Computed values

According to rev-vdW-DF2, gaseous Zn2(S2CNEt2)4 (from the crystal with space group P21/c, 2 formula units per primitive cell) has a minimum harmonic wave number of 7 cm^-1.